Calculated properties

## Nb₂V₃Al in R-3m, No. 166, -1.2% equibiaxial strain in (11-20)
PET-OMAD-S (machine-learned potential) results
volume: 14.7 A^3/atom

## ZrNbSn₂Sb₂ in P4mm, No. 99
PBEsol results
remark: without LO-TO splitting
highest phonon wavenumber at q = 0 (without LO–TO splitting): 223 cm⁻¹

## MgLaAgP₂ in P3m1, No. 156, in the unit cell of MgLaAuP₂
PBEsol results
lowest zone-centre optic mode frequency (negative when imaginary): 96.20 cm⁻¹

## AlRuGa in Cmcm
MACE-MPA-0 (machine-learned potential) results
volume: 14.1 A^3/atom